DFT results

Q: What does HSE06 give for Be on Hf's site in monoclinic HfO2 (space group P21/c) (charge -2, Be relaxed off the site, like an interstitial beside a vacancy)?
A: The Be–O distance (4th nearest O among the neighbors of Be and of its original site) is 2.94 Å, the radial force constant for the 4th shortest Be–O contact (counting O atoms neighbouring Be or its unrelaxed site) is -1.1 eV/Å², the Be–O distance (5th nearest O among the neighbors of Be and of its original site) is 3.06 Å, the radial force constant for the 5th shortest Be–O contact (counting O atoms neighbouring Be or its unrelaxed site) is -1.2 eV/Å², the distance r(Be–O) to the 6th–7th closest O (counting the neighbours of Be and those of its starting position) is 3.08 Å and the Be–O stretching force constant for the 6th to 7th nearest O among the neighbors of Be and of its initial site is -0.9 eV/Å².

Task: estimate the r²SCAN result for Be incorporated on the In sublattice in bixbyite indium oxide (C2 In site, q = -1, off-center Be after relaxation).
Answer: minimum beryllium–oxygen separation within the combined coordination environment of Be and its starting site 1.60 Å, Be–O bond-stretching force constant (closest O atom among the neighbours of Be and of its original site) 7.2 eV/Å², interatomic distance from Be to its 2nd nearest O among the neighbours of Be and of its original site 1.62 Å, Be–O stretching force constant for the 2nd nearest O atom among the neighbors of Be and of its initial site 5.9 eV/Å², distance r(Be–O) to the 3rd nearest of the O atoms adjacent to Be or to its site before relaxation 1.66 Å and Be–O bond-stretching force constant (3rd closest O atom among the neighbours of Be and of its original site) 3.6 eV/Å²

Task: estimate the PBEsol result for wurtzite beryllium oxide (space group P63mc).
Answer: radial distance R of the 3 nearest O atoms from Be 1.65 Å, harmonic beryllium–oxygen stretch constant for the 3 closest oxygen atoms 5.6 eV/Å², Be–O distance (4th nearest O atom) 1.65 Å and bond-stretching force constant k between Be and its 4th closest O atom 5.1 eV/Å²